When a freestanding nanowire (growth direction [2-1-10], diameter 0.58 nm) of Al3Pd2 (space group P-3m1) (7 atoms per unit cell, composition Al4Pd3) is calculated with RPBE on rescaled r²SCAN geometries, the Fermi-level DOS per atom is 0.605 states/(eV atom).
We ran transition-state theory with Eckart tunneling on r²SCAN-D4//ωB97X-D3(BJ) on the gas-phase proton-transfer reaction W(CH3)6 + N2H4 → W(NH2NH)(CH3)5 + CH4 (remark: the same calculation in ωB97M-V missed its lab check on rates) and found that its log10(k∞/cm³ molecule⁻¹ s⁻¹) at 100 °C is -23.3, its log10(k∞/cm³ molecule⁻¹ s⁻¹) at 200 °C is -21.9, its log10(k∞/cm³ molecule⁻¹ s⁻¹) at 300 °C is -20.9 and its log10(k∞/cm³ molecule⁻¹ s⁻¹) at 400 °C is -20.1.
When Rh(hfac)(CO)2 + HCl → RhH(hfac)Cl(CO)2 (gas phase, oxidative addition) (hfac: hexafluoroacetylacetonate) is calculated with ωB97X-D3(BJ), the Rh Hirshfeld charge (product) is 0.41 e.
We ran rev-vdW-DF2 on a subsurface O interstitial in CoAl(110) (Al/Co termination) (O adlayer at 4.4 at./nm² (3 at./cell), most weakly held atom buried at its energetically preferred site no more than 2.15 Å down, rest of the layer still on the surface) and found that its frozen-host frequency of the lowest-lying of the three vibrational modes of the oxygen atom is 287 cm^-1, its O vib. freq. (fixed host, 2nd highest of 3 modes) is 369 cm^-1 and its O vib. freq. (fixed host, max. of 3 modes) is 553 cm^-1.
We ran HSE06 on r²SCAN geometries on an H atom (neighbours Ga at 1.70 Å (which has 4 O), In at 1.83 Å (4 O); nearest O at 2.25 and 2.50 Å) at an O vacancy with one H 2.4 Å away (charge 0; as H on metal; the missing O was bonded to 2 In and 1 Ga; the metals nearest to the vacant site are Ga at 1.7 Å, In at 2.0 Å, In at 2.6 Å, In at 3.1 Å and Ga at 3.5 Å) in amorphous In-Ga oxide (In:Ga = 1:2) (remark: a learned potential made the glass; this form is never the stable one in HSE06) and found that its l = 0 component of the spin population in the atom's PAW augmentation sphere is 0.006 electrons.
We ran HISS on Sb on B's site in cubic BAs (space group F-43m) (net spin 0 μB at charge +2 and 1 μB at charge +1) (remark: such values missed their lab check) and found that its luminescence band width at 0 K for capture of an electron by the defect with charge +2 is 0.12 eV and its FWHM at 0 K of the luminescence from hole capture by a centre of charge +1 is 0.14 eV.
When a titanium–zirconium defect pair (TiHf–ZrHf) in HfO2 (space group Pca2_1) (charge +1, spin 1/2, about C1 symmetry, nucleus: Ti with 7 O at 1.88 to 2.27 Å, part of the defect, 2.15 Å from the atom with the most spin) is calculated with r²SCAN on HSE06 geometries (remark: a lower, rearranged state exists; the electron may be partly the host's own), the ∫(ρ↑ − ρ↓) dV over the atom's Voronoi cell is -0.032 electrons.
We ran HSE06 on r²SCAN geometries on an O atom (bonded to 3 Ga at 1.83 to 1.93 Å) in glassy Ga2O3 (melt-quench model no. 7, without defects) (remark: such values missed their lab check; a learned potential made the glass) and found that its ¹⁷O quadrupole coupling C_Q (eQV_zz/h) is 5.70 MHz.